Relaxed structures from a DFT study of an ordered monolayer of the phosphonic acid C11H25O4P (R-PO(OH)2 → RPO3H* + ½ H2, R = 11-hydroxyundecyl) on bare TiN(100)

They can include metastable forms, forms that only their symmetry keeps from distorting, and reference structures, such as a clean host or a free molecule. Many lattices were held, and may come from another functional. Learned potentials proposed many of the starting structures, and made any amorphous part.

A slab (22 C, 48 H, 20 N, 8 O, 2 P and 20 Ti atoms), relaxed in rev-vdW-DF2 with the first 20 atoms held:
120
Lattice="5.7992 3.3138 0 -3.3138 5.7992 0 0 0 42" pbc="T T F"
N 0 0 1
Ti -0.414 2.071 1
N 1.657 2.485 1
Ti 3.728 2.9 1
N -0.828 4.142 1
Ti 1.243 4.556 1
N 3.314 4.971 1
Ti -1.243 6.213 1
N 0.828 6.628 1
Ti 2.9 7.042 1
Ti 0 0 3.112
N -0.414 2.071 3.112
Ti 1.657 2.485 3.112
N 3.728 2.9 3.112
Ti -0.828 4.142 3.112
N 1.243 4.557 3.112
Ti 3.314 4.971 3.112
N -1.243 6.213 3.112
Ti 0.828 6.628 3.112
N 2.9 7.042 3.112
Ti -0.415 2.072 5.237
Ti 3.735 2.925 5.223
Ti 1.237 4.532 5.234
Ti -1.271 6.219 5.238
N 0.826 6.627 5.24
Ti 2.925 7.035 5.222
N 1.659 2.482 5.26
N 5.795 3.311 5.263
N -0.825 4.147 5.262
N 3.311 4.974 5.26
Ti 0.831 6.625 7.218
N 3.74 2.886 7.298
N 1.227 4.573 7.333
N -1.235 6.23 7.341
N 2.889 7.022 7.297
N -0.411 2.07 7.351
Ti 1.658 2.497 7.367
Ti 5.792 3.309 7.389
Ti -0.842 4.144 7.379
Ti 3.325 4.972 7.393
O 3.256 4.84 9.41
O 2.514 8.816 9.415
O 1.857 2.67 9.458
O -1.003 4.275 9.467
P 2.394 3.899 10.247
H 1.889 1.386 10.267
H 0.315 4.533 10.295
P -2.075 5.082 10.251
O 1.162 4.681 10.853
O -1.374 6.352 10.87
H 3.972 2.509 11.208
H 2.518 6.682 11.359
C 3.337 3.295 11.651
C 3.212 7.47 11.699
H -0.921 2.792 11.941
H 4.022 4.1 11.963
H 2.629 8.179 12.312
H 1.624 2.223 12.484
C -1.455 3.552 12.54
C 2.533 2.733 12.837
H -0.706 4.323 12.795
H 0.432 6.761 12.928
H 2.193 3.562 13.483
H 2.893 5.624 13.55
C 0.073 7.54 13.628
C 3.771 6.244 13.817
H -0.624 1.289 13.961
H 0.977 8.055 14.01
H -1.522 6.308 14.42
H 3.373 7.052 14.464
C -1.043 2.079 14.616
H 0.651 5.119 14.828
C -0.635 6.857 14.795
H -0.18 2.696 14.931
H 2.291 1.818 15.503
H 3.209 4.178 15.512
C 0.294 5.894 15.536
C 4.103 4.743 15.839
H 1.199 6.443 15.861
H 2.102 8.827 15.936
H -1.238 4.649 16.426
H 3.724 5.536 16.514
C 5.027 3.809 16.619
C -0.344 5.219 16.747
H 0.965 3.491 16.826
H 0.116 1.057 16.967
H -0.72 5.997 17.442
H 3.446 2.595 17.469
C 0.603 4.288 17.507
C 4.347 3.138 17.815
H 1.504 4.851 17.818
H 2.289 7.181 17.866
H -0.975 3.12 18.395
H 3.979 3.917 18.513
C 1.954 7.975 18.564
C -0.065 3.659 18.726
H 1.159 1.875 18.892
H -2.926 5.198 18.866
H -0.428 4.468 19.392
C 0.803 2.699 19.542
H 0.395 6.796 19.504
H 2.575 5.558 19.755
C 1.323 7.325 19.798
H 1.706 3.215 19.916
H -0.935 1.688 20.313
C 2.284 6.346 20.475
H 1.02 8.109 20.518
C -0.002 2.128 20.71
H 3.21 6.875 20.76
H -2.299 6.024 20.898
H -0.314 2.953 21.38
C 0.686 1.064 21.547
H 0.734 5.202 21.465
C 1.703 5.681 21.708
H 1.591 1.468 22.039
O 2.638 4.67 22.169
H 4.703 4.188 22.381
H 1.533 6.432 22.501
O -0.186 0.559 22.571
H 2.253 4.238 22.954

A slab (22 C, 48 H, 20 N, 8 O, 2 P and 20 Ti atoms), relaxed in rev-vdW-DF2 with the first 20 atoms held:
120
Lattice="0 10.77 0 -4.1423 -0.8285 0 0 0 42" pbc="T T F"
Ti -2.071 -0.414 1
N 0 0 1
N -2.485 1.657 1
Ti -0.414 2.071 1
Ti -2.9 3.728 1
N -0.828 4.142 1
N -3.314 5.799 1
Ti -1.243 6.213 1
Ti -3.728 7.87 1
N -1.657 8.285 1
N -2.071 -0.414 3.112
Ti 0 0 3.112
Ti -2.485 1.657 3.112
N -0.414 2.071 3.112
N -2.9 3.728 3.112
Ti -0.828 4.142 3.112
Ti -3.314 5.799 3.112
N -1.243 6.214 3.112
N -3.728 7.87 3.112
Ti -1.657 8.285 3.112
N -4.142 -0.825 5.247
Ti -2.075 -0.392 5.233
Ti -0.411 2.076 5.238
Ti -2.896 3.723 5.239
Ti -1.244 6.193 5.217
Ti -3.729 7.867 5.226
N -1.658 8.286 5.234
N -2.482 1.662 5.27
N -0.826 4.138 5.261
N -3.316 5.795 5.258
Ti -1.66 8.284 7.224
N -0.396 2.08 7.317
N -2.885 3.722 7.319
N -1.269 6.231 7.289
N -3.731 7.868 7.341
Ti -4.138 9.933 7.343
N -2.071 10.338 7.333
Ti -2.468 1.649 7.385
Ti -0.831 4.142 7.384
Ti -3.321 5.814 7.388
O -0.095 0.069 9.418
O -0.788 4.349 9.379
O -3.523 5.687 9.402
O -2.223 1.534 9.526
P -0.016 5.377 10.218
H -2.952 9.909 10.194
P -1.3 0.548 10.268
H -2.605 3.055 10.429
O -2.081 10.025 10.736
H -1.89 6.564 10.919
O -3.055 3.728 11.024
H -0.101 2.215 11.333
C -1.057 6.108 11.483
C -0.608 1.319 11.738
H -4.089 7.119 11.774
H -3.954 -0.175 12.11
H -1.492 5.279 12.066
C -0.395 7.148 12.392
H -2.479 2.156 12.469
H -2.214 8.24 12.768
C -1.558 1.717 12.872
H -3.713 5.853 12.962
H -0.437 3.535 13.162
H -1.857 0.821 13.444
C -1.41 7.763 13.358
H -0.329 9.597 13.715
C -0.9 2.752 13.792
H -1.889 6.958 13.948
H -2.687 3.888 14.175
C -0.808 8.794 14.308
H -0.066 2.286 14.352
H -2.64 9.884 14.677
C -1.871 3.421 14.76
H -4.137 7.498 14.895
H -0.702 5.225 14.996
C -1.829 9.413 15.264
H -2.354 2.659 15.4
H -0.72 0.463 15.622
C -1.211 4.482 15.64
H -2.313 8.612 15.854
H -2.966 5.702 15.957
H -0.41 4.012 16.244
C -1.226 10.447 16.214
H -3.044 0.8 16.545
C -2.188 5.202 16.567
H -0.43 9.968 16.816
H -0.987 6.976 16.873
C -2.243 0.331 17.148
H -2.725 4.456 17.182
H -1.116 2.146 17.459
C -1.528 6.229 17.485
H -2.742 -0.449 17.753
H -3.269 7.469 17.788
C -1.627 1.38 18.073
H -0.753 5.728 18.096
H -3.431 2.528 18.383
C -2.515 6.943 18.407
H -0.832 0.91 18.684
H -1.261 8.665 18.78
C -2.633 2.066 18.997
H -3.072 6.195 18.999
H -1.506 3.9 19.236
C -1.861 7.94 19.361
H -3.131 1.314 19.635
H -3.598 9.219 19.552
C -1.99 3.14 19.876
H -1.155 7.401 20.02
H -3.823 4.256 20.209
C -2.881 8.698 20.213
H -1.192 2.68 20.49
H -1.614 10.425 20.567
C -2.981 3.846 20.791
H -3.461 7.973 20.813
C -2.253 9.732 21.137
H -3.398 3.122 21.522
O -2.417 4.983 21.471
O -3.223 -0.194 21.788
H -1.617 4.689 21.947
H -1.614 9.227 21.891
H -3.871 -0.764 22.242

A slab (22 C, 48 H, 20 N, 8 O, 2 P and 20 Ti atoms), relaxed in rev-vdW-DF2 with the first 20 atoms held:
120
Lattice="5.7992 3.3138 0 -3.3138 5.7992 0 0 0 42" pbc="T T F"
N 0 0 1
Ti -0.414 2.071 1
N 1.657 2.485 1
Ti 3.728 2.9 1
N -0.828 4.142 1
Ti 1.243 4.556 1
N 3.314 4.971 1
Ti -1.243 6.213 1
N 0.828 6.628 1
Ti 2.9 7.042 1
Ti 0 0 3.112
N -0.414 2.071 3.112
Ti 1.657 2.485 3.112
N 3.728 2.9 3.112
Ti -0.828 4.142 3.112
N 1.243 4.557 3.112
Ti 3.314 4.971 3.112
N -1.243 6.213 3.112
Ti 0.828 6.628 3.112
N 2.9 7.042 3.112
Ti -0.412 2.056 5.226
Ti 3.724 2.895 5.24
N -0.834 4.146 5.246
Ti 1.259 4.553 5.221
N 3.317 4.972 5.242
Ti -1.233 6.238 5.238
Ti 2.871 7.043 5.232
N 1.654 2.486 5.264
N -3.311 5.799 5.261
N 0.826 6.625 5.275
Ti -0.832 4.142 7.231
Ti 0.002 0.022 7.333
N -0.43 2.093 7.3
N 3.733 2.893 7.342
N 1.223 4.546 7.295
Ti 3.293 4.963 7.335
N 2.918 7.055 7.322
Ti 1.663 2.478 7.418
N -1.236 6.199 7.36
Ti 0.841 6.632 7.437
O 1.558 2.376 9.4
O 3.161 4.862 9.375
O 1.153 6.5 9.451
O -0.214 0.527 9.615
H 4.604 4.102 9.665
P 2.37 5.924 10.188
P 0.666 1.663 10.42
O 3.401 7.066 10.539
H -1.482 3.311 10.79
H -1.086 5.775 10.946
O -0.273 2.566 11.188
H 0.958 4.511 11.448
C -1.606 6.537 11.548
C 1.791 5.183 11.718
H 2.48 1.447 11.896
H 3.28 3.619 11.876
H 1.367 6.007 12.321
H 2.594 8.623 12.335
C 2.844 4.407 12.519
C -2.364 5.909 12.724
H 3.683 5.067 12.803
H -0.985 4.257 12.914
H 0.509 0.909 13.349
H 1.347 3.164 13.457
C -1.453 5.016 13.566
C 2.221 3.77 13.763
H 3.622 2.125 13.899
H -0.621 5.622 13.975
H 2.792 7.02 14.314
H 1.817 4.568 14.418
C 3.189 2.9 14.563
C -2.165 4.304 14.715
H -0.804 2.628 14.819
H 4.047 3.511 14.907
H 1.656 1.63 15.406
H -2.621 5.048 15.398
C -1.224 3.391 15.504
C 2.521 2.222 15.761
H -0.357 3.982 15.86
H 0.588 6.359 15.887
H 3.053 5.412 16.341
H 2.097 2.998 16.43
C 0.144 7.118 16.562
C 3.914 6.013 16.694
H -0.513 1.026 16.815
H 0.997 7.714 16.942
H -1.392 5.809 17.351
H 3.487 6.778 17.372
C -0.934 1.8 17.486
C -0.543 6.41 17.732
H -0.07 2.396 17.838
H 0.826 4.743 17.847
H 3.312 3.861 18.307
H 2.323 1.368 18.406
C 0.404 5.511 18.526
C 4.181 4.442 18.674
H 2.223 8.555 18.842
H 1.27 6.109 18.87
H 3.757 5.22 19.339
H -1.113 4.232 19.401
C 5.075 3.516 19.502
H 1.124 3.136 19.749
C -0.234 4.818 19.733
H 0.117 0.78 19.931
H 3.455 2.251 20.14
H -0.607 5.58 20.443
C 0.758 3.907 20.457
C 4.276 2.824 20.606
H 1.639 4.496 20.767
H 2.296 6.929 20.882
H 3.794 3.587 21.247
H -0.746 2.672 21.431
C 1.752 7.671 21.492
H 1.374 1.634 21.654
C 0.186 3.216 21.688
H 2.504 8.224 22.09
O 1.131 2.32 22.307
O 0.889 6.902 22.346
H -0.06 3.96 22.461
H 0.298 7.519 22.821

A slab (22 C, 48 H, 20 N, 8 O, 2 P and 20 Ti atoms), relaxed in rev-vdW-DF2 with the first 20 atoms held:
120
Lattice="0 10.77 0 -4.1423 -0.8285 0 0 0 42" pbc="T T F"
Ti -2.071 -0.414 1
N 0 0 1
N -2.485 1.657 1
Ti -0.414 2.071 1
Ti -2.9 3.728 1
N -0.828 4.142 1
N -3.314 5.799 1
Ti -1.243 6.213 1
Ti -3.728 7.87 1
N -1.657 8.285 1
N -2.071 -0.414 3.112
Ti 0 0 3.112
Ti -2.485 1.657 3.112
N -0.414 2.071 3.112
N -2.9 3.728 3.112
Ti -0.828 4.142 3.112
Ti -3.314 5.799 3.112
N -1.243 6.214 3.112
N -3.728 7.87 3.112
Ti -1.657 8.285 3.112
N -4.142 -0.824 5.21
Ti -2.073 -0.396 5.194
Ti -0.42 2.09 5.243
Ti -2.902 3.723 5.25
Ti -1.237 6.197 5.243
Ti -3.723 7.857 5.232
N -1.653 8.282 5.249
N -2.489 1.663 5.28
N -0.831 4.141 5.273
N -3.311 5.795 5.262
N -2.073 10.352 7.225
Ti 0 0.003 7.259
N -0.415 2.069 7.349
N -2.911 3.703 7.333
N -1.233 6.243 7.331
N -3.722 7.874 7.329
Ti -1.655 8.309 7.288
Ti -2.484 1.621 7.422
Ti -0.828 4.125 7.405
Ti -3.314 5.823 7.368
O -0.075 10.663 9.331
O -1.027 4.285 9.425
O -2.327 1.034 9.541
O -3.157 5.77 9.46
H -2.97 9.139 9.641
O -1.94 9.116 9.667
P -1.455 -0.132 9.99
P -1.97 5.161 10.251
H -0.366 6.609 10.359
O -1.163 6.344 10.935
H -3.41 3.567 11.06
C -2.655 4.178 11.583
H -0.837 2.988 11.654
H -3.722 8.354 11.713
C -1.215 -0.144 11.778
H -0.639 0.768 12.008
H -1.134 8.49 12.162
H -2.203 -0.028 12.262
C -1.678 3.254 12.321
H -3.196 4.848 12.272
C -0.495 9.376 12.305
H -2.213 2.309 12.504
H -0.513 4.641 13.544
C -1.156 3.751 13.67
H -3.687 1.482 13.75
H -2.711 7.175 13.759
C -0.114 9.523 13.78
H -3.574 9.559 13.902
H -2.01 4.074 14.296
H -0.154 7.42 14.294
H -1.061 1.746 14.449
C -0.397 2.63 14.382
C -3.595 7.448 14.369
H -1.019 9.77 14.371
H -3.318 2.974 15.746
H -2.513 0.569 15.766
C -4.023 2.121 15.783
C -3.175 7.642 15.828
H -1.684 6.073 15.871
H -2.454 8.481 15.89
C -3.34 0.91 16.421
H -0.725 3.275 16.42
H -3.286 5.564 16.424
H -4.056 7.958 16.422
H -4.059 0.068 16.453
C -2.558 6.399 16.468
C -2.797 1.157 17.827
H -2.049 1.973 17.802
H -1.372 10.3 17.782
C -2.125 6.617 17.92
H -0.678 5.014 17.961
H -1.381 7.436 17.961
C -2.173 -0.092 18.449
H -3.619 1.515 18.475
H -2.287 4.546 18.524
H -2.993 6.965 18.515
H -2.933 9.873 18.489
C -1.538 5.363 18.565
H -0.218 9.226 19.747
C -1.595 0.128 19.849
H -0.815 0.913 19.803
H -3.814 3.08 19.966
C -1.08 5.553 20.013
H -0.315 6.353 20.051
C -0.995 9.616 20.431
H -2.38 0.524 20.522
H -1.775 8.833 20.498
H -1.272 3.468 20.593
C -0.501 4.264 20.603
H -1.928 5.912 20.628
H -3.723 9.755 21.76
C -0.369 9.813 21.805
C -4.112 3.593 22.021
H -3.32 4.361 22.049
O -3.854 7.797 22.289
O -3.492 2.388 22.511
H -0.401 7.958 22.464
H -1.13 10.158 22.532
H -0.057 2.564 22.674
H -0.775 4.748 22.707

A slab (11 C, 24 H, 12 N, 4 O, 1 P and 12 Ti atoms), relaxed in rev-vdW-DF2 with the first 12 atoms held:
64
Lattice="-3.3138 5.7992 0 -4.1423 -0.8285 0 0 0 42" pbc="T T F"
Ti -2.071 -0.414 1
N 0 0 1
Ti -4.557 1.243 1
N -2.485 1.657 1
N -4.971 3.314 1
Ti -2.9 3.728 1
N -2.071 -0.414 3.112
Ti 0 0 3.112
N -4.557 1.243 3.112
Ti -2.485 1.657 3.112
Ti -4.971 3.314 3.112
N -2.9 3.728 3.112
Ti -2.078 -0.392 5.238
Ti -4.551 1.224 5.228
N -4.971 3.316 5.245
Ti -2.9 3.726 5.241
N -2.485 1.662 5.261
N -3.315 5.794 5.261
Ti -4.971 3.312 7.239
N -4.547 1.26 7.311
N -5.395 5.367 7.336
Ti -2.488 1.665 7.387
N -2.901 3.729 7.364
Ti -3.317 5.796 7.372
O -2.303 1.584 9.407
O -0.164 0.119 9.477
P -1.366 0.717 10.256
H -6.317 5.103 10.35
O -5.484 5.315 10.908
H -4.178 1.598 11.082
C -4.886 0.918 11.59
H -2.483 3.035 11.576
H -4.293 0.3 12.285
C -1.816 2.564 12.32
H -4.73 3.486 12.537
H -2.445 1.898 12.938
C -5.341 2.835 13.185
H -2.972 4.891 13.161
H -1.927 -0.278 13.93
H -4.651 2.389 13.927
C -6.382 3.691 13.903
H -2.819 3.892 14.608
H -4.253 0.288 14.72
C -5.775 4.876 14.653
C -3.486 -0.09 15.422
H -5.004 4.508 15.356
H -2.328 1.735 15.477
H -4.032 -0.743 16.13
C -2.873 1.083 16.187
H -4.655 2.31 16.253
H -2.114 0.705 16.896
C -3.896 1.919 16.957
H -2.684 3.706 17.02
H -4.447 1.269 17.662
C -3.27 3.084 17.724
H -5.023 4.353 17.698
C -4.297 3.965 18.435
H -2.544 2.683 18.455
H -7.19 4.908 18.46
H -4.877 3.364 19.159
C -3.668 5.142 19.156
O -1.411 0.166 19.699
H -3.003 4.793 19.969
H -0.992 0.923 20.147

A slab (11 C, 24 H, 12 N, 4 O, 1 P and 12 Ti atoms), relaxed in rev-vdW-DF2 with the first 12 atoms held:
64
Lattice="-3.3138 5.7992 0 -4.1423 -0.8285 0 0 0 42" pbc="T T F"
Ti -2.071 -0.414 1
N 0 0 1
Ti -4.557 1.243 1
N -2.485 1.657 1
N -4.971 3.314 1
Ti -2.9 3.728 1
N -2.071 -0.414 3.112
Ti 0 0 3.112
N -4.557 1.243 3.112
Ti -2.485 1.657 3.112
Ti -4.971 3.314 3.112
N -2.9 3.728 3.112
Ti -2.072 -0.408 5.243
Ti -4.557 1.26 5.231
Ti -2.897 3.704 5.235
N -3.313 5.798 5.247
N -2.483 1.652 5.268
N -4.973 3.319 5.25
Ti -4.142 -0.825 7.245
N -4.54 1.229 7.317
Ti -4.976 3.315 7.349
N -2.915 3.74 7.329
N -2.071 -0.412 7.369
Ti -2.482 1.649 7.405
O -5.071 3.152 9.424
O -2.343 1.841 9.456
P -1.901 3.083 10.235
H -3.976 3.74 10.154
O -3.11 4 10.666
H -3.526 0.694 11.179
H -0.793 0.51 11.481
C -5.302 1.794 11.813
C -4.39 0.565 11.854
H -4.777 2.691 12.187
H -2.019 2.467 12.49
H -5.449 4.986 12.849
H -6.887 4.002 13.131
C -3.923 0.326 13.294
C -6.349 4.899 13.489
H -3.387 1.226 13.659
H -0.67 1.06 13.948
H -4.144 3.551 14.57
H -5.595 2.577 14.831
C -5.932 4.711 14.948
C -5.061 3.479 15.188
H -2.081 -0.186 15.3
H -6.841 4.641 15.578
H -2.893 2.113 16.254
H -4.348 1.147 16.508
C -4.668 3.282 16.652
C -3.807 2.041 16.876
H -4.129 4.177 17.018
H -5.586 3.21 17.268
H -1.63 0.66 17.869
H -3.085 -0.316 18.158
C -3.4 1.818 18.334
C -2.528 0.573 18.509
H -2.86 2.711 18.706
H -4.31 1.727 18.96
C -2.075 0.336 19.943
H -4.898 4.228 19.853
O -4.431 5.063 20.046
H -1.555 1.226 20.336
H -2.946 0.139 20.596

A slab (11 C, 24 H, 12 N, 4 O, 1 P and 12 Ti atoms), relaxed in rev-vdW-DF2 with the first 12 atoms held:
64
Lattice="-3.3138 5.7992 0 -4.1423 -0.8285 0 0 0 42" pbc="T T F"
Ti -2.071 -0.414 1
N 0 0 1
Ti -4.557 1.243 1
N -2.485 1.657 1
N -4.971 3.314 1
Ti -2.9 3.728 1
N -2.071 -0.414 3.112
Ti 0 0 3.112
N -4.557 1.243 3.112
Ti -2.485 1.657 3.112
Ti -4.971 3.314 3.112
N -2.9 3.728 3.112
N -4.142 -0.827 5.249
Ti -4.555 1.267 5.236
Ti -2.899 3.71 5.231
Ti -5.383 5.379 5.244
N -2.482 1.652 5.25
N -4.972 3.319 5.268
Ti -3.314 5.796 7.246
N -4.54 1.231 7.329
Ti -2.478 1.656 7.349
N -2.913 3.742 7.316
Ti -4.975 3.322 7.405
N -5.383 5.384 7.371
O -2.383 1.823 9.425
O -5.111 3.133 9.454
H -3.477 1.236 10.155
P -5.553 1.891 10.235
O -4.343 0.975 10.667
H -3.923 4.278 11.167
H -6.663 4.467 11.486
C -2.148 3.185 11.813
C -3.067 4.409 11.851
H -2.665 2.287 12.196
H -5.429 2.521 12.485
H -2.009 -0.005 12.818
H -0.573 0.969 13.142
C -3.55 4.642 13.286
C -1.122 0.071 13.477
H -4.091 3.742 13.641
H -6.81 3.902 13.951
H -3.317 1.456 14.524
C -1.569 0.245 14.93
H -1.85 2.387 14.851
C -2.417 1.492 15.171
H -5.448 5.147 15.253
H -0.674 0.284 15.582
H -4.54 2.944 16.189
C -2.853 1.666 16.626
H -3.05 3.818 16.556
H -3.449 0.789 16.947
C -3.657 2.942 16.859
H -1.956 1.671 17.276
H -5.739 4.474 17.767
C -4.129 3.128 18.302
H -4.248 5.293 18.275
C -4.908 4.431 18.495
H -4.758 2.265 18.595
H -3.254 3.11 18.981
H -2.459 0.745 19.914
C -5.488 4.596 19.894
O -3.023 -0.046 20.006
H -6.137 3.74 20.144
H -4.68 4.633 20.65

A slab (22 C, 48 H, 28 N, 8 O, 2 P and 28 Ti atoms), relaxed in rev-vdW-DF2 with the first 28 atoms held:
136
Lattice="-5.7992 7.4561 0 -5.7992 -3.3138 0 0 0 42" pbc="T T F"
Ti -6.214 -1.243 1
N -4.142 -0.829 1
Ti -2.071 -0.414 1
N 0 0 1
N -6.628 0.828 1
Ti -4.557 1.243 1
N -2.485 1.657 1
N -9.113 2.485 1
Ti -7.042 2.9 1
N -4.971 3.314 1
Ti -2.9 3.728 1
Ti -9.527 4.556 1
N -7.456 4.971 1
Ti -5.385 5.385 1
N -6.214 -1.243 3.112
Ti -4.142 -0.829 3.112
N -2.071 -0.414 3.112
Ti 0 0 3.112
Ti -6.628 0.828 3.112
N -4.557 1.243 3.112
Ti -2.485 1.657 3.112
Ti -9.113 2.485 3.112
N -7.042 2.9 3.112
Ti -4.971 3.314 3.112
N -2.9 3.728 3.112
N -9.527 4.557 3.112
Ti -7.456 4.971 3.112
N -5.385 5.385 3.112
Ti -6.239 -1.245 5.222
N -4.15 -0.831 5.235
Ti -2.072 -0.419 5.212
N -6.628 0.834 5.245
Ti -4.534 1.269 5.218
Ti -7.041 2.915 5.244
Ti -2.918 3.734 5.24
N -11.593 4.139 5.242
Ti -9.508 4.537 5.214
Ti -5.381 5.364 5.242
N -2.484 1.659 5.257
N -9.11 2.482 5.268
N -4.974 3.313 5.267
N -7.452 4.973 5.257
Ti -4.145 -0.832 7.215
Ti -0.008 0.003 7.231
Ti -6.627 0.816 7.232
N -2.074 -0.412 7.325
N -8.683 0.424 7.35
N -4.568 1.215 7.307
N -7.024 2.889 7.344
N -9.554 4.569 7.308
N -6.202 -1.243 7.375
Ti -2.477 1.635 7.387
Ti -9.112 2.51 7.385
Ti -4.959 3.307 7.38
Ti -7.453 4.99 7.38
N -5.383 5.395 7.368
O -2.659 1.606 9.418
O -7.696 4.988 9.394
O -8.97 2.733 9.508
O -4.802 3.048 9.502
H -8.699 1.35 10.227
P -3.532 2.548 10.246
P -8.158 3.822 10.266
H -6.075 3.131 10.361
O -8.491 0.484 10.729
H -4.61 -0.188 10.926
O -6.911 3.149 10.962
H -10.102 4.795 11.233
H -5.95 0.902 11.335
C -9.127 4.468 11.638
C -4.965 0.545 11.676
C -3.981 1.717 11.776
H -4.717 5.309 11.843
H -8.583 5.381 11.943
H -3.022 1.379 12.205
H -6.306 -1.798 12.324
H -4.38 2.489 12.458
C -9.294 3.511 12.828
C -4.707 5.894 12.781
H -5.639 6.492 12.781
H -8.379 2.906 12.941
C -5.108 -0.133 13.045
H -7.233 -0.487 13.064
C -6.303 -1.078 13.167
H -4.176 -0.679 13.283
H -6.115 3.496 13.275
H -9.364 4.117 13.75
H -1.817 -0.115 13.829
H -5.201 0.65 13.823
H -3.789 4.304 13.913
C -4.681 4.958 13.991
C -5.926 4.097 14.183
H -6.812 4.753 14.293
C -6.308 -1.84 14.495
H -5.388 -2.451 14.565
C -1.723 0.57 14.696
H -2.647 1.182 14.701
H -7.165 1.639 14.72
H -4.522 5.56 14.908
H -6.249 -1.115 15.33
H -4.903 2.557 15.305
H -8.774 5.637 15.273
C -5.812 3.185 15.404
C -7.026 2.283 15.611
H -7.939 2.906 15.673
C -1.66 -0.264 15.977
H -6.543 6.571 15.963
C -2.878 -1.167 16.162
H -3.798 -0.55 16.183
H -2.477 3.178 16.164
H -5.649 3.801 16.311
H -9.836 3.83 16.562
H -1.563 0.413 16.848
H -6.022 0.778 16.804
C -6.933 1.407 16.86
C -8.158 0.514 17.054
H -9.071 1.136 17.098
H -7.685 4.828 17.417
C -8.628 5.411 17.414
H -4.958 -2.428 17.489
H -3.614 1.447 17.514
C -9.815 4.447 17.48
H -6.796 2.049 17.752
H -2.818 -1.405 18.318
H -7.161 -0.969 18.279
C -8.086 -0.354 18.311
C -3.494 2.044 18.442
H -5.857 6.208 18.494
H -4.411 2.64 18.573
O -4.982 5.787 18.598
H -8.821 2.976 18.726
C -9.784 3.51 18.68
H -8.009 0.281 19.212
O -3.431 1.172 19.585
H -9.892 4.08 19.623
H -2.514 0.85 19.67

A slab (22 C, 48 H, 28 N, 8 O, 2 P and 28 Ti atoms), relaxed in rev-vdW-DF2 with the first 28 atoms held:
136
Lattice="-5.7992 7.4561 0 -5.7992 -3.3138 0 0 0 42" pbc="T T F"
Ti -6.214 -1.243 1
N -4.142 -0.829 1
Ti -2.071 -0.414 1
N 0 0 1
N -6.628 0.828 1
Ti -4.557 1.243 1
N -2.485 1.657 1
N -9.113 2.485 1
Ti -7.042 2.9 1
N -4.971 3.314 1
Ti -2.9 3.728 1
Ti -9.527 4.556 1
N -7.456 4.971 1
Ti -5.385 5.385 1
N -6.214 -1.243 3.112
Ti -4.142 -0.829 3.112
N -2.071 -0.414 3.112
Ti 0 0 3.112
Ti -6.628 0.828 3.112
N -4.557 1.243 3.112
Ti -2.485 1.657 3.112
Ti -9.113 2.485 3.112
N -7.042 2.9 3.112
Ti -4.971 3.314 3.112
N -2.9 3.728 3.112
N -9.527 4.557 3.112
Ti -7.456 4.971 3.112
N -5.385 5.385 3.112
Ti -6.2 -1.234 5.244
Ti -2.068 -0.405 5.233
Ti -4.574 1.237 5.238
N -9.107 2.487 5.24
Ti -7.018 2.885 5.222
Ti -2.897 3.72 5.235
Ti -9.553 4.566 5.217
N -7.462 4.967 5.238
Ti -5.385 5.386 5.213
N -4.138 -0.825 5.252
N -0.007 0.002 5.263
N -6.631 0.824 5.273
N -2.486 1.657 5.255
N -4.965 3.315 5.251
Ti -9.115 2.482 7.225
Ti -7.45 4.971 7.224
N -6.227 -1.234 7.344
Ti -4.138 -0.864 7.345
N -4.545 1.239 7.325
Ti -2.491 1.66 7.259
N -7.063 2.911 7.327
N -9.508 4.533 7.311
N -5.387 5.391 7.34
N -2.073 -0.418 7.357
N -8.692 0.42 7.367
Ti -6.617 0.851 7.395
Ti -4.971 3.344 7.37
Ti -5.811 7.439 7.395
O -5.708 -3.183 9.44
O -4.145 -1.126 9.439
O -5.107 3.302 9.384
O -6.365 1.053 9.596
H -3.907 0.294 9.986
P -5.283 2.007 10.174
P -5.056 -2.075 10.263
O -3.872 1.275 10.272
H -6.385 -0.354 10.465
O -6.14 -1.182 11.006
H -9.486 3.673 11.084
H -8.156 5.91 11.189
H -4.305 4.198 11.56
C -9.853 4.605 11.551
C -5.628 2.522 11.87
H -6.588 3.069 11.868
C -8.675 5.455 12.053
C -4.47 3.426 12.333
H -3.541 2.826 12.365
H -10.526 4.306 12.374
H -1.763 0.548 12.497
H -5.746 1.632 12.514
H -7.938 4.779 12.525
H -4.067 -0.287 12.67
C -3.246 -0.914 13.064
H -9.089 2.37 13.128
C -2.042 -0.031 13.397
H -5.594 4.741 13.641
H -6.971 6.777 13.63
C -4.673 4.126 13.674
H -6.655 -0.873 13.937
H -3.637 -1.39 13.986
C -9.271 1.704 13.994
H -8.363 1.074 14.076
H -3.151 1.56 14.371
H -4.826 3.385 14.483
C -2.264 0.927 14.568
H -8.074 4.112 14.577
C -6.847 -1.499 14.831
H -5.948 -2.14 14.942
H -10.332 3.177 15.17
C -9.416 2.559 15.251
H -5.648 0.949 15.368
H -2.506 0.347 15.481
H -7.29 2.852 15.53
C -8.207 3.469 15.468
H -7.018 5.913 15.937
H -7.886 0.013 15.99
C -6.971 -0.606 16.067
H -9.559 1.914 16.14
H -4.841 -0.319 16.301
C -5.758 0.301 16.262
H -4.688 2.821 16.682
C -8.303 4.359 16.707
H -9.232 4.96 16.658
C -7.103 5.292 16.85
H -6.172 4.697 16.893
H -7.105 -1.239 16.965
H -5.827 -3.08 17.233
C -5.821 1.173 17.517
H -3.703 1.619 17.533
H -6.779 1.729 17.535
C -4.662 2.171 17.577
H -8.395 3.722 17.61
H -2.289 -0.627 18.017
C -7.169 6.212 18.07
C -5.939 7.116 18.172
H -10.834 3.173 18.272
H -5.799 0.521 18.411
H -8.624 0.415 18.632
C -4.678 3.056 18.815
O -3.71 4.123 18.752
H -5.653 3.562 18.913
H -7.258 5.602 18.991
C -6.003 -2.674 19.334
H -4.079 -2.236 19.3
O -4.914 -1.733 19.331
H -1.117 1.258 19.27
H -4.527 2.447 19.728
H -0.244 0.095 20.298
